[optB88-vdW//rev-vdW-DF2] reaction Ru(CH2CHCHCH2)(PhEt)(g) + 5 H2(g) → Ru(s) + PhEt(g) + 4 CH4(g), PhEt: ethylbenzene (remark: this method missed its lab check, putting depositions too far uphill): electronic energy of reaction = -5.61 eV, ΔG_rxn (200 °C, each gas at 1 bar) = -4.68 eV, ΔG_rxn (300 °C, each gas at 1 bar) = -4.64 eV, ΔG_rxn (400 °C, each gas at 1 bar) = -4.58 eV
[optB88-vdW//rev-vdW-DF2] reaction Cu(hfac)(vtms)(g) + 3 Al(C2H5)3(g) → CuAl2(s) + Al(C2H5)2(hfac)(g) + vtms(g) + 7 C2H4(g) + 7/2 H2(g), hfac: hexafluoroacetylacetonate, vtms: vinyltrimethylsilane, SiC5H12 (remark: this method missed its lab check, putting depositions too far uphill): electronic energy of reaction = 3.83 eV, ΔG_rxn (200 °C, each gas at 1 bar) = -2.35 eV, ΔG_rxn (300 °C, each gas at 1 bar) = -3.44 eV, ΔG_rxn (400 °C, each gas at 1 bar) = -4.51 eV
[optB88-vdW//rev-vdW-DF2] reaction 2 Ru(chd)(CO)3(g) + 3 SiH4(g) → Ru2Si3(s) + 2 C6H6(g) + 6 CO(g) + 8 H2(g), chd: 1,3-cyclohexadiene (remark: this method missed its lab check, putting depositions too far uphill): electronic energy of reaction = 1.84 eV, ΔG_rxn (200 °C, each gas at 1 bar) = -5.77 eV, ΔG_rxn (300 °C, each gas at 1 bar) = -7.15 eV, ΔG_rxn (400 °C, each gas at 1 bar) = -8.55 eV
[RPBE//rev-vdW-DF2] the reaction Ru(CO)5(g) → Ru(s) + 5/2 C(s) + 5/2 CO2(g) (remark: this method missed its lab check, putting depositions too far uphill): electronic energy of reaction = -2.17 eV, ΔG_rxn (200 °C, each gas at 1 bar) = -2.57 eV, ΔG_rxn (300 °C, each gas at 1 bar) = -2.67 eV, ΔG_rxn (400 °C, each gas at 1 bar) = -2.75 eV
[rev-vdW-DF2] the reaction Ir(C2H4)2Cp(g) + 9/2 N2H4(g) → Ir(s) + 9 HCN(g) + 11 H2(g) (remark: this method missed its lab check, putting depositions too far uphill): electronic energy of reaction = 9.57 eV, ΔG_rxn (200 °C, each gas at 1 bar) = -2.95 eV, ΔG_rxn (300 °C, each gas at 1 bar) = -4.96 eV, ΔG_rxn (400 °C, each gas at 1 bar) = -6.99 eV
[r2SCAN+rVV10//rev-vdW-DF2] reaction Co(acac)3(g) + 2 SiCl4(g) + 5/2 H2(g) → CoSi2(s) + 2 CH2CO(g) + 7/2 C2H4(g) + 4 CO(g) + 8 HCl(g), acac: acetylacetonate (remark: this method missed its lab check, putting depositions too far uphill): electronic energy of reaction = 17.35 eV, ΔG_rxn (200 °C, each gas at 1 bar) = 7.03 eV, ΔG_rxn (300 °C, each gas at 1 bar) = 5.10 eV, ΔG_rxn (400 °C, each gas at 1 bar) = 3.20 eV
[RPBE//rev-vdW-DF2] reaction RhF6(g) + 3 [AlH(CH3)2]2(g) → Rh(s) + 1/2 Al(CH3)3(g) + 5 Al(CH3)2F(g) + 1/2 Al(CH3)F2(g) + 3 H2(g) (remark: this method missed its lab check, putting depositions too far uphill): electronic energy of reaction = -13.86 eV, ΔG_rxn (200 °C, each gas at 1 bar) = -17.85 eV, ΔG_rxn (300 °C, each gas at 1 bar) = -18.62 eV, ΔG_rxn (400 °C, each gas at 1 bar) = -19.40 eV
[optB88-vdW//rev-vdW-DF2] reaction Mo((CH3)3CN)2Cl2(g) + 2/3 NH3(g) → Mo(s) + 2 CH3C(CH2)CH3(g) + H2(g) + 4/3 N2(g) + 2 HCl(g) (remark: this method missed its lab check, putting depositions too far uphill): electronic energy of reaction = 3.62 eV, ΔG_rxn (200 °C, each gas at 1 bar) = -0.21 eV, ΔG_rxn (300 °C, each gas at 1 bar) = -0.88 eV, ΔG_rxn (400 °C, each gas at 1 bar) = -1.55 eV
[r2SCAN+rVV10//rev-vdW-DF2] the reaction 9/2 Mo(s) + CH3CH2OH(g) → 2 Mo2C(s) + 1/2 MoO2(s) + 3 H2(g) (remark: not checked against measurements): electronic energy of reaction = -1.17 eV, ΔG_rxn (200 °C, each gas at 1 bar) = -2.70 eV, ΔG_rxn (300 °C, each gas at 1 bar) = -2.88 eV, ΔG_rxn (400 °C, each gas at 1 bar) = -3.07 eV
[optB88-vdW//rev-vdW-DF2] reaction MoH2Cp2(g) + 2/3 Si3H8(g) → MoSi2(s) + CpH(g) + 5/2 C2H2(g) + 19/6 H2(g) (remark: this method missed its lab check, putting depositions too far uphill): electronic energy of reaction = 3.76 eV, ΔG_rxn (200 °C, each gas at 1 bar) = 0.22 eV, ΔG_rxn (300 °C, each gas at 1 bar) = -0.45 eV, ΔG_rxn (400 °C, each gas at 1 bar) = -1.13 eV
[RPBE//rev-vdW-DF2] reaction Ni(PF₃)₄(g) + 6 SiH₂I₂(g) → NiSi₂(s) + 4 SiHI₃(g) + 4 PF₃(g) + 4 H₂(g) (remark: this method missed its lab check, putting depositions too far uphill): electronic energy of reaction = 0.63 eV, ΔG_rxn (200 °C, each gas at 1 bar) = -2.68 eV, ΔG_rxn (300 °C, each gas at 1 bar) = -3.29 eV, ΔG_rxn (400 °C, each gas at 1 bar) = -3.91 eV
[r2SCAN+rVV10//rev-vdW-DF2] reaction Ti(N(CH3)2)3Cp(g) + Al(C2H5)3(g) → TiAl(s) + 7 C2H4(g) + 3 HCN(g) + 7/2 H2(g) (remark: this method missed its lab check, putting depositions too far uphill): electronic energy of reaction = 12.61 eV, ΔG_rxn (200 °C, each gas at 1 bar) = 3.33 eV, ΔG_rxn (300 °C, each gas at 1 bar) = 1.67 eV, ΔG_rxn (400 °C, each gas at 1 bar) = 0.03 eV